Simulation summary

interstitial H atom at the (101) twin interface of TiSi2 (C54), most stable site, one solute atom per 0.80 nm², with a the shortest axis and c the longest by r²SCAN -> distance from the H solute to the nearest Si atom 1.79 Å, distance from the H solute to the nearest Ti atom 1.84 Å, Bader charge of solute H -0.67 e, atomic volume of the H solute (Voronoi) 8.1 Å³